HSE06 hybrid DFT predicts that a substitutional calcium impurity at the hafnium site neighboring a substitutional tin impurity at the hafnium site in monoclinic HfO$_{2}$ in P2$_{1}$/c, No. 14 (remark: the host may rearrange around Ca_Hf–Sn_Hf(0); the host may rearrange around Ca_Hf(0)) has a binding energy (positive if they attract) (Fermi level at the host's own trapped hole's level) of 0.27 eV and a binding energy (positive if they attract) (between neutral defects) of 0.32 eV.